Relaxed structures from a DFT study of S on Ag's site at the 1/2⟨110⟩ edge dislocation in Ag (Fm-3m)

They can include metastable forms and reference structures, such as a clean host or a free molecule. Learned potentials proposed many of the starting structures, and made any amorphous part.

The defect in the dipole's cell (Ag743S), relaxed in PBEsol with the first 500 atoms held:
744
Lattice="44.7243 0 0 0.0742 28.0606 2.4825 0 0 9.93" pbc="T T T"
Ag 2.851 1.278 0.74
Ag 17.828 1.309 0.727
Ag 5.831 1.37 0.713
Ag 8.823 1.406 0.7
Ag 11.834 1.407 0.698
Ag 14.84 1.382 0.706
Ag 26.768 0.944 0.816
Ag 29.738 0.881 0.825
Ag 32.713 0.858 0.827
Ag 35.686 0.871 0.828
Ag 38.652 0.923 0.821
Ag 41.619 1.02 0.801
Ag 23.794 1.052 0.793
Ag 44.594 1.149 0.772
Ag 20.813 1.187 0.76
Ag 2.205 8.219 0.763
Ag 18.615 8.267 0.823
Ag 4.942 8.344 0.886
Ag 15.89 8.344 0.969
Ag 7.666 8.354 1.034
Ag 10.408 8.318 1.119
Ag 13.159 8.323 1.093
Ag 7.291 3.689 1.427
Ag 10.323 3.689 1.405
Ag 13.361 3.683 1.412
Ag 16.388 3.652 1.448
Ag 22.384 3.413 1.539
Ag 1.283 3.509 1.516
Ag 19.396 3.549 1.497
Ag 4.277 3.631 1.471
Ag 36.99 10.206 1.524
Ag 39.812 10.262 1.542
Ag 28.304 3.215 1.581
Ag 31.247 3.175 1.585
Ag 34.188 3.17 1.587
Ag 37.128 3.201 1.586
Ag 25.353 3.294 1.567
Ag 40.073 3.27 1.574
Ag 43.03 3.377 1.551
Ag 42.62 10.367 1.566
Ag 0.684 10.513 1.605
Ag 39.712 17.345 1.584
Ag 3.462 10.659 1.667
Ag 6.243 10.733 1.748
Ag 17.342 10.686 1.708
Ag 42.49 17.479 1.653
Ag 0.55 17.631 1.697
Ag 3.353 17.748 1.724
Ag 6.171 17.817 1.743
Ag 14.646 17.824 1.748
Ag 9.02 10.729 1.817
Ag 11.79 10.718 1.832
Ag 14.562 10.723 1.789
Ag 8.997 17.844 1.758
Ag 11.822 17.844 1.761
Ag 8.808 5.973 2.09
Ag 11.844 5.965 2.076
Ag 14.892 5.957 2.115
Ag 17.975 5.896 2.209
Ag 5.738 5.956 2.161
Ag 41.464 5.625 2.344
Ag 23.972 5.651 2.331
Ag 44.409 5.737 2.311
Ag 21.005 5.773 2.288
Ag 2.676 5.865 2.253
Ag 29.819 5.511 2.363
Ag 32.726 5.492 2.366
Ag 35.631 5.503 2.367
Ag 38.542 5.545 2.361
Ag 26.904 5.562 2.354
Ag 38.371 12.588 2.378
Ag 41.173 12.672 2.41
Ag 43.964 12.809 2.443
Ag 7.437 27.154 2.445
Ag 10.408 27.176 2.444
Ag 13.383 27.163 2.445
Ag 2.026 12.96 2.481
Ag 4.818 13.067 2.527
Ag 40.976 19.775 2.482
Ag 40.269 26.726 2.541
Ag 43.249 26.849 2.509
Ag 1.503 26.981 2.479
Ag 19.326 27.015 2.471
Ag 4.472 27.089 2.455
Ag 16.354 27.112 2.452
Ag 7.614 13.105 2.576
Ag 10.404 13.104 2.605
Ag 13.193 13.098 2.594
Ag 15.985 13.076 2.55
Ag 43.745 19.926 2.555
Ag 1.839 20.052 2.575
Ag 4.688 20.14 2.578
Ag 7.549 20.188 2.581
Ag 10.413 20.203 2.584
Ag 13.275 20.193 2.583
Ag 34.289 26.625 2.573
Ag 37.287 26.649 2.564
Ag 1.36 1.215 3.238
Ag 4.34 1.331 3.207
Ag 19.32 1.252 3.226
Ag 7.325 1.394 3.187
Ag 10.328 1.41 3.181
Ag 13.339 1.399 3.183
Ag 16.335 1.353 3.197
Ag 34.17 7.833 3.171
Ag 37.033 7.854 3.174
Ag 39.893 7.911 3.177
Ag 42.737 8.008 3.181
Ag 0.821 8.142 3.21
Ag 39.749 14.986 3.238
Ag 28.253 0.907 3.305
Ag 31.225 0.865 3.309
Ag 34.2 0.86 3.31
Ag 37.169 0.891 3.308
Ag 25.282 0.993 3.289
Ag 40.134 0.966 3.295
Ag 22.304 1.118 3.26
Ag 43.105 1.082 3.269
Ag 19.987 8.192 3.252
Ag 3.578 8.291 3.299
Ag 42.539 15.107 3.282
Ag 0.601 15.26 3.319
Ag 17.251 8.322 3.375
Ag 6.304 8.363 3.445
Ag 3.395 15.386 3.351
Ag 6.198 15.457 3.383
Ag 9.004 15.478 3.409
Ag 11.808 15.476 3.415
Ag 14.612 15.46 3.395
Ag 0.195 22.325 3.434
Ag 3.134 22.431 3.405
Ag 6.052 22.502 3.391
Ag 8.961 22.537 3.387
Ag 11.866 22.54 3.388
Ag 14.774 22.515 3.392
Ag 14.527 8.338 3.522
Ag 41.941 22.197 3.485
Ag 9.034 8.334 3.572
Ag 11.785 8.315 3.603
Ag 38.895 22.092 3.571
Ag 5.781 3.67 3.93
Ag 8.806 3.692 3.894
Ag 11.843 3.686 3.887
Ag 14.876 3.675 3.91
Ag 23.871 3.349 4.037
Ag 41.549 3.32 4.047
Ag 44.516 3.442 4.017
Ag 20.892 3.481 4.002
Ag 2.778 3.575 3.977
Ag 17.894 3.609 3.955
Ag 38.402 10.228 4.015
Ag 41.218 10.309 4.035
Ag 26.83 3.249 4.058
Ag 29.776 3.19 4.066
Ag 32.718 3.168 4.068
Ag 35.658 3.181 4.069
Ag 38.599 3.23 4.064
Ag 44.016 10.436 4.065
Ag 2.073 10.59 4.115
Ag 41.101 17.405 4.104
Ag 4.852 10.708 4.189
Ag 15.952 10.715 4.233
Ag 43.88 17.557 4.16
Ag 1.949 17.695 4.195
Ag 4.76 17.789 4.216
Ag 7.584 17.835 4.234
Ag 10.41 17.846 4.244
Ag 13.234 17.837 4.239
Ag 43.327 24.556 4.23
Ag 1.575 24.684 4.197
Ag 4.529 24.784 4.176
Ag 7.472 24.844 4.168
Ag 16.298 24.805 4.175
Ag 10.412 24.866 4.168
Ag 13.353 24.854 4.169
Ag 7.633 10.738 4.27
Ag 10.406 10.721 4.314
Ag 13.175 10.72 4.3
Ag 37.328 24.352 4.319
Ag 40.337 24.427 4.273
Ag 16.433 5.937 4.64
Ag 7.278 5.972 4.6
Ag 10.327 5.968 4.559
Ag 13.363 5.963 4.571
Ag 19.499 5.839 4.736
Ag 4.199 5.92 4.693
Ag 28.363 5.532 4.842
Ag 31.273 5.498 4.847
Ag 34.178 5.494 4.849
Ag 37.086 5.52 4.848
Ag 25.441 5.602 4.827
Ag 40.001 5.581 4.837
Ag 22.495 5.708 4.795
Ag 42.932 5.678 4.812
Ag 1.173 5.801 4.769
Ag 39.773 12.623 4.877
Ag 42.57 12.736 4.909
Ag 0.633 12.886 4.944
Ag 39.609 19.711 4.902
Ag 2.988 27.04 4.948
Ag 5.954 27.127 4.931
Ag 14.869 27.143 4.93
Ag 17.839 27.069 4.942
Ag 8.922 27.17 4.926
Ag 11.896 27.174 4.927
Ag 3.421 13.022 4.986
Ag 6.216 13.094 5.035
Ag 42.354 19.851 5.01
Ag 38.779 26.68 5.037
Ag 41.759 26.784 5.008
Ag 44.739 26.916 4.976
Ag 20.815 26.952 4.968
Ag 9.01 13.107 5.078
Ag 11.798 13.101 5.087
Ag 14.588 13.092 5.058
Ag 0.425 19.994 5.052
Ag 3.261 20.101 5.06
Ag 6.118 20.168 5.062
Ag 8.981 20.199 5.065
Ag 11.844 20.201 5.067
Ag 14.705 20.178 5.064
Ag 35.791 26.632 5.053
Ag 44.594 1.149 5.736
Ag 20.813 1.187 5.725
Ag 2.851 1.278 5.705
Ag 17.828 1.309 5.692
Ag 5.831 1.37 5.678
Ag 8.823 1.406 5.665
Ag 11.834 1.407 5.663
Ag 14.84 1.382 5.671
Ag 35.602 7.84 5.655
Ag 38.464 7.878 5.658
Ag 41.318 7.954 5.66
Ag 44.147 8.07 5.673
Ag 2.206 8.219 5.728
Ag 41.145 15.039 5.744
Ag 26.768 0.944 5.781
Ag 29.738 0.881 5.79
Ag 32.713 0.858 5.792
Ag 35.686 0.87 5.793
Ag 38.651 0.923 5.786
Ag 41.619 1.02 5.766
Ag 23.794 1.052 5.758
Ag 18.615 8.267 5.788
Ag 43.932 15.184 5.784
Ag 1.997 15.329 5.818
Ag 4.796 15.429 5.849
Ag 4.942 8.344 5.851
Ag 15.89 8.344 5.934
Ag 7.601 15.472 5.88
Ag 10.407 15.479 5.898
Ag 13.21 15.471 5.89
Ag 43.437 22.262 5.939
Ag 1.668 22.382 5.9
Ag 4.594 22.471 5.879
Ag 7.507 22.523 5.871
Ag 10.414 22.542 5.87
Ag 13.32 22.531 5.872
Ag 16.231 22.489 5.879
Ag 7.666 8.354 5.999
Ag 40.428 22.137 6.005
Ag 10.408 8.318 6.084
Ag 13.159 8.323 6.058
Ag 4.277 3.631 6.436
Ag 7.291 3.689 6.392
Ag 10.324 3.689 6.37
Ag 13.361 3.683 6.378
Ag 16.388 3.652 6.413
Ag 28.304 3.215 6.546
Ag 25.353 3.294 6.532
Ag 40.073 3.27 6.54
Ag 22.384 3.413 6.504
Ag 43.03 3.377 6.516
Ag 1.283 3.509 6.481
Ag 19.396 3.549 6.462
Ag 36.99 10.206 6.489
Ag 39.812 10.262 6.507
Ag 42.62 10.367 6.531
Ag 39.712 17.345 6.549
Ag 31.247 3.175 6.55
Ag 34.188 3.17 6.552
Ag 37.128 3.201 6.55
Ag 0.684 10.512 6.57
Ag 3.462 10.659 6.632
Ag 42.49 17.479 6.618
Ag 8.942 24.859 6.65
Ag 6.243 10.733 6.713
Ag 17.343 10.687 6.673
Ag 0.55 17.631 6.662
Ag 3.353 17.748 6.689
Ag 6.171 17.817 6.708
Ag 8.997 17.844 6.723
Ag 11.822 17.844 6.725
Ag 14.646 17.824 6.713
Ag 41.834 24.489 6.733
Ag 0.092 24.622 6.695
Ag 3.054 24.738 6.667
Ag 6.001 24.819 6.653
Ag 14.825 24.834 6.654
Ag 17.773 24.765 6.664
Ag 11.883 24.864 6.651
Ag 9.02 10.73 6.781
Ag 11.79 10.718 6.797
Ag 14.563 10.723 6.754
Ag 38.835 24.379 6.779
Ag 11.843 5.965 7.041
Ag 5.738 5.956 7.126
Ag 8.807 5.973 7.055
Ag 14.893 5.957 7.08
Ag 2.676 5.865 7.218
Ag 17.974 5.896 7.174
Ag 29.819 5.511 7.328
Ag 32.726 5.492 7.331
Ag 35.631 5.503 7.332
Ag 38.542 5.546 7.326
Ag 26.904 5.562 7.319
Ag 41.464 5.625 7.309
Ag 23.972 5.651 7.296
Ag 44.409 5.737 7.276
Ag 21.005 5.773 7.252
Ag 38.371 12.589 7.343
Ag 41.173 12.673 7.375
Ag 43.964 12.809 7.408
Ag 2.026 12.96 7.446
Ag 40.976 19.775 7.447
Ag 1.503 26.981 7.444
Ag 19.326 27.015 7.436
Ag 4.472 27.089 7.42
Ag 16.354 27.112 7.416
Ag 7.437 27.154 7.41
Ag 10.408 27.176 7.409
Ag 13.383 27.163 7.411
Ag 4.818 13.067 7.492
Ag 7.614 13.105 7.541
Ag 15.985 13.076 7.515
Ag 43.745 19.926 7.52
Ag 1.839 20.052 7.54
Ag 4.688 20.14 7.543
Ag 7.549 20.188 7.546
Ag 10.413 20.203 7.549
Ag 13.275 20.193 7.548
Ag 34.289 26.625 7.538
Ag 37.287 26.649 7.529
Ag 40.269 26.726 7.506
Ag 43.249 26.849 7.474
Ag 10.404 13.104 7.57
Ag 13.192 13.098 7.559
Ag 10.327 1.41 8.146
Ag 13.339 1.398 8.148
Ag 34.17 7.833 8.136
Ag 37.033 7.854 8.139
Ag 39.893 7.911 8.141
Ag 42.737 8.008 8.146
Ag 22.304 1.118 8.225
Ag 43.105 1.082 8.234
Ag 1.36 1.215 8.203
Ag 4.34 1.331 8.172
Ag 19.32 1.252 8.191
Ag 7.325 1.394 8.152
Ag 16.335 1.353 8.162
Ag 0.821 8.142 8.175
Ag 19.987 8.192 8.217
Ag 39.749 14.986 8.203
Ag 42.539 15.107 8.247
Ag 28.253 0.907 8.27
Ag 31.225 0.865 8.274
Ag 34.2 0.86 8.275
Ag 37.169 0.891 8.273
Ag 25.282 0.993 8.254
Ag 40.134 0.966 8.26
Ag 3.578 8.291 8.264
Ag 17.251 8.322 8.34
Ag 0.601 15.26 8.284
Ag 3.395 15.386 8.316
Ag 6.198 15.457 8.348
Ag 6.304 8.363 8.41
Ag 9.004 15.478 8.374
Ag 11.808 15.476 8.38
Ag 14.612 15.46 8.36
Ag 41.941 22.198 8.45
Ag 0.196 22.325 8.399
Ag 3.134 22.43 8.37
Ag 6.052 22.502 8.356
Ag 8.961 22.537 8.352
Ag 11.866 22.54 8.353
Ag 14.774 22.515 8.357
Ag 9.034 8.333 8.537
Ag 14.527 8.338 8.487
Ag 38.895 22.092 8.536
Ag 11.785 8.315 8.568
Ag 2.778 3.575 8.942
Ag 17.894 3.609 8.92
Ag 5.782 3.67 8.895
Ag 8.805 3.692 8.86
Ag 11.843 3.686 8.852
Ag 14.877 3.675 8.874
Ag 26.83 3.249 9.023
Ag 29.776 3.19 9.031
Ag 32.718 3.168 9.033
Ag 35.658 3.181 9.034
Ag 38.599 3.23 9.029
Ag 23.871 3.349 9.002
Ag 41.55 3.319 9.012
Ag 44.516 3.442 8.982
Ag 20.893 3.481 8.967
Ag 38.402 10.228 8.98
Ag 41.218 10.309 9
Ag 44.016 10.436 9.03
Ag 2.073 10.59 9.08
Ag 41.101 17.405 9.068
Ag 43.88 17.557 9.124
Ag 4.529 24.783 9.141
Ag 7.472 24.844 9.133
Ag 16.298 24.805 9.14
Ag 10.413 24.866 9.133
Ag 13.353 24.854 9.134
Ag 4.852 10.708 9.154
Ag 7.633 10.737 9.235
Ag 15.952 10.715 9.198
Ag 1.949 17.695 9.159
Ag 4.761 17.789 9.18
Ag 7.584 17.835 9.198
Ag 10.41 17.847 9.208
Ag 13.234 17.837 9.203
Ag 40.337 24.427 9.238
Ag 43.327 24.556 9.195
Ag 1.575 24.684 9.162
Ag 10.405 10.721 9.279
Ag 13.175 10.721 9.265
Ag 37.328 24.352 9.284
Ag 10.328 5.968 9.524
Ag 13.363 5.963 9.535
Ag 16.434 5.937 9.606
Ag 7.278 5.973 9.566
Ag 1.173 5.801 9.734
Ag 19.5 5.839 9.701
Ag 4.199 5.92 9.658
Ag 28.363 5.532 9.807
Ag 31.273 5.498 9.812
Ag 34.178 5.494 9.814
Ag 37.086 5.52 9.813
Ag 25.441 5.602 9.792
Ag 40.001 5.581 9.802
Ag 22.495 5.708 9.76
Ag 42.932 5.678 9.777
Ag 39.773 12.623 9.842
Ag 42.57 12.736 9.874
Ag 0.633 12.886 9.909
Ag 39.609 19.711 9.866
Ag 44.739 26.916 9.94
Ag 2.988 27.04 9.912
Ag 20.815 26.952 9.932
Ag 5.954 27.127 9.895
Ag 14.869 27.143 9.894
Ag 17.839 27.069 9.906
Ag 8.921 27.17 9.89
Ag 11.896 27.174 9.892
Ag 3.421 13.022 9.951
Ag 6.216 13.094 10
Ag 9.01 13.106 10.043
Ag 14.588 13.092 10.023
Ag 42.354 19.851 9.974
Ag 0.425 19.994 10.016
Ag 3.261 20.101 10.024
Ag 6.118 20.168 10.026
Ag 8.981 20.199 10.029
Ag 11.844 20.201 10.031
Ag 14.705 20.178 10.028
Ag 35.791 26.632 10.017
Ag 38.779 26.68 10.001
Ag 41.759 26.784 9.972
Ag 11.798 13.101 10.052
Ag 35.602 7.84 10.62
Ag 38.464 7.878 10.623
Ag 41.318 7.954 10.625
Ag 44.147 8.07 10.638
Ag 41.145 15.039 10.708
Ag 43.932 15.184 10.748
Ag 1.997 15.329 10.782
Ag 4.796 15.429 10.813
Ag 7.601 15.472 10.844
Ag 4.595 22.471 10.843
Ag 7.507 22.523 10.835
Ag 10.414 22.542 10.834
Ag 13.32 22.531 10.836
Ag 16.231 22.489 10.843
Ag 10.406 15.479 10.862
Ag 13.21 15.471 10.854
Ag 43.437 22.262 10.903
Ag 1.668 22.382 10.864
Ag 40.428 22.137 10.969
Ag 3.054 24.739 11.631
Ag 6.002 24.819 11.617
Ag 14.825 24.834 11.618
Ag 17.773 24.765 11.628
Ag 8.943 24.859 11.614
Ag 11.883 24.864 11.615
Ag 38.835 24.379 11.743
Ag 41.834 24.489 11.697
Ag 0.092 24.622 11.659
Ag 21.37 8.113 0.733
Ag 28.517 10.22 1.527
Ag 31.34 10.193 1.512
Ag 34.166 10.189 1.511
Ag 25.702 10.286 1.552
Ag 22.903 10.403 1.586
Ag 20.12 10.562 1.635
Ag 25.821 17.369 1.605
Ag 23.055 17.508 1.656
Ag 20.27 17.663 1.696
Ag 17.465 17.769 1.724
Ag 32.771 19.72 2.143
Ag 30.018 19.703 2.195
Ag 35.519 19.689 2.204
Ag 32.763 12.556 2.335
Ag 35.566 12.559 2.348
Ag 27.292 19.712 2.345
Ag 38.247 19.674 2.345
Ag 27.154 12.607 2.385
Ag 29.959 12.564 2.352
Ag 24.353 12.697 2.425
Ag 21.565 12.851 2.457
Ag 18.778 12.995 2.5
Ag 24.565 19.8 2.477
Ag 25.292 26.753 2.536
Ag 22.308 26.882 2.5
Ag 21.797 19.958 2.552
Ag 18.981 20.079 2.574
Ag 16.134 20.155 2.579
Ag 31.277 26.631 2.57
Ag 28.278 26.665 2.561
Ag 34.161 14.931 3.147
Ag 31.308 7.836 3.169
Ag 25.595 7.932 3.179
Ag 28.447 7.867 3.174
Ag 22.767 8.041 3.196
Ag 28.583 14.949 3.18
Ag 31.375 14.934 3.151
Ag 36.953 14.933 3.186
Ag 25.783 15.007 3.24
Ag 22.993 15.141 3.293
Ag 20.209 15.297 3.324
Ag 17.414 15.407 3.36
Ag 20.631 22.358 3.432
Ag 17.692 22.455 3.404
Ag 23.617 22.228 3.485
Ag 26.666 22.125 3.58
Ag 29.745 22.075 3.652
Ag 32.785 22.07 3.674
Ag 35.822 22.058 3.651
Ag 29.997 17.316 3.931
Ag 32.769 17.318 3.913
Ag 35.542 17.3 3.946
Ag 27.108 10.248 4.021
Ag 29.928 10.2 4.002
Ag 32.753 10.189 3.992
Ag 35.578 10.194 3.999
Ag 27.219 17.332 4.024
Ag 38.321 17.309 4.024
Ag 24.299 10.335 4.051
Ag 21.51 10.482 4.09
Ag 24.441 17.433 4.117
Ag 18.732 10.634 4.152
Ag 21.661 17.591 4.161
Ag 18.867 17.723 4.195
Ag 16.055 17.802 4.22
Ag 22.227 24.589 4.224
Ag 19.253 24.715 4.192
Ag 34.303 24.343 4.346
Ag 28.237 24.371 4.318
Ag 31.267 24.355 4.344
Ag 25.221 24.459 4.271
Ag 31.396 19.723 4.634
Ag 34.149 19.71 4.643
Ag 28.657 19.696 4.745
Ag 28.557 12.581 4.846
Ag 31.359 12.562 4.822
Ag 34.164 12.556 4.821
Ag 36.969 12.568 4.845
Ag 36.885 19.671 4.751
Ag 25.753 12.645 4.884
Ag 22.96 12.775 4.922
Ag 25.929 19.738 4.899
Ag 20.173 12.929 4.96
Ag 17.382 13.046 5.006
Ag 23.185 19.884 5.003
Ag 20.394 20.025 5.05
Ag 26.785 26.702 5.033
Ag 23.799 26.816 5.002
Ag 17.56 20.123 5.059
Ag 29.776 26.644 5.05
Ag 32.786 26.627 5.056
Ag 29.976 14.943 5.645
Ag 32.768 14.934 5.625
Ag 35.556 14.929 5.645
Ag 29.876 7.848 5.654
Ag 32.739 7.833 5.653
Ag 27.019 7.895 5.658
Ag 24.177 7.981 5.669
Ag 21.371 8.114 5.699
Ag 27.185 14.963 5.687
Ag 38.352 14.95 5.694
Ag 24.396 15.073 5.752
Ag 21.604 15.223 5.791
Ag 18.813 15.36 5.824
Ag 16.013 15.44 5.86
Ag 22.115 22.297 5.937
Ag 19.158 22.411 5.898
Ag 25.13 22.172 6.007
Ag 28.216 22.091 6.103
Ag 31.275 22.08 6.15
Ag 37.357 22.065 6.099
Ag 34.301 22.064 6.152
Ag 28.616 17.323 6.443
Ag 31.38 17.322 6.399
Ag 34.152 17.311 6.406
Ag 28.517 10.221 6.493
Ag 31.339 10.197 6.477
Ag 34.165 10.19 6.477
Ag 25.703 10.287 6.519
Ag 36.929 17.296 6.465
Ag 22.905 10.409 6.55
Ag 20.122 10.562 6.601
Ag 25.843 17.377 6.558
Ag 23.061 17.515 6.622
Ag 20.271 17.664 6.662
Ag 17.464 17.769 6.691
Ag 23.722 24.521 6.729
Ag 20.736 24.656 6.689
Ag 35.818 24.342 6.818
Ag 26.727 24.403 6.778
Ag 29.749 24.358 6.817
Ag 32.788 24.35 6.833
Ag 32.774 19.723 7.108
Ag 30.028 19.719 7.156
Ag 35.521 19.69 7.17
Ag 27.154 12.61 7.349
Ag 29.958 12.571 7.314
Ag 32.761 12.56 7.3
Ag 35.566 12.558 7.313
Ag 27.297 19.717 7.29
Ag 38.246 19.674 7.31
Ag 24.357 12.708 7.387
Ag 21.567 12.854 7.422
Ag 24.561 19.818 7.439
Ag 18.778 12.996 7.464
Ag 21.796 19.961 7.516
Ag 18.98 20.08 7.539
Ag 16.134 20.155 7.544
Ag 31.278 26.631 7.537
Ag 28.278 26.668 7.525
Ag 25.292 26.755 7.5
Ag 22.307 26.883 7.467
Ag 31.307 7.838 8.134
Ag 25.596 7.932 8.144
Ag 28.447 7.866 8.138
Ag 28.583 14.939 8.148
Ag 31.368 14.94 8.113
Ag 34.158 14.93 8.113
Ag 36.952 14.933 8.15
Ag 22.769 8.043 8.16
Ag 25.789 15.004 8.208
Ag 23.002 15.146 8.254
Ag 20.212 15.297 8.289
Ag 17.415 15.407 8.324
Ag 20.632 22.358 8.399
Ag 17.693 22.455 8.369
Ag 26.665 22.113 8.538
Ag 23.61 22.233 8.452
Ag 29.739 22.075 8.615
Ag 32.785 22.068 8.643
Ag 35.823 22.059 8.616
Ag 29.974 17.32 8.903
Ag 32.751 17.317 8.878
Ag 35.531 17.3 8.911
Ag 27.109 10.245 8.988
Ag 29.928 10.203 8.966
Ag 32.753 10.189 8.956
Ag 35.578 10.195 8.964
Ag 24.301 10.339 9.015
S 27.228 17.285 9.006
Ag 38.317 17.308 8.988
Ag 21.51 10.48 9.054
Ag 18.733 10.634 9.116
Ag 24.463 17.433 9.073
Ag 21.678 17.591 9.125
Ag 18.877 17.722 9.159
Ag 16.06 17.801 9.185
Ag 25.224 24.454 9.234
Ag 22.226 24.589 9.192
Ag 19.253 24.715 9.157
Ag 31.263 24.347 9.31
Ag 34.303 24.343 9.312
Ag 28.233 24.372 9.28
Ag 31.389 19.715 9.604
Ag 34.145 19.709 9.607
Ag 28.653 19.709 9.703
Ag 36.884 19.671 9.716
Ag 28.556 12.583 9.814
Ag 31.362 12.558 9.786
Ag 34.164 12.556 9.785
Ag 36.969 12.569 9.81
Ag 25.753 12.648 9.851
Ag 22.957 12.77 9.887
Ag 20.173 12.929 9.923
Ag 25.931 19.738 9.862
Ag 17.383 13.046 9.972
Ag 23.192 19.88 9.971
Ag 20.398 20.025 10.014
Ag 17.561 20.122 10.025
Ag 29.776 26.643 10.015
Ag 32.784 26.624 10.02
Ag 26.784 26.704 9.998
Ag 23.8 26.814 9.967
Ag 29.876 7.847 10.619
Ag 32.739 7.833 10.616
Ag 27.019 7.893 10.624
Ag 24.177 7.981 10.632
Ag 29.985 14.93 10.615
Ag 32.769 14.931 10.59
Ag 35.557 14.928 10.61
Ag 27.181 14.955 10.671
Ag 38.351 14.951 10.659
Ag 24.38 15.059 10.722
Ag 21.599 15.22 10.755
Ag 16.013 15.44 10.825
Ag 18.811 15.36 10.788
Ag 22.116 22.293 10.904
Ag 19.158 22.411 10.863
Ag 25.135 22.162 10.973
Ag 28.204 22.087 11.067
Ag 31.268 22.071 11.118
Ag 34.299 22.063 11.117
Ag 37.357 22.065 11.063
Ag 28.596 17.316 11.421
Ag 31.376 17.315 11.365
Ag 34.151 17.31 11.369
Ag 36.929 17.296 11.429
Ag 26.726 24.404 11.741
Ag 23.725 24.515 11.693
Ag 20.737 24.655 11.654
Ag 32.784 24.348 11.795
Ag 35.818 24.341 11.783
Ag 29.747 24.353 11.78
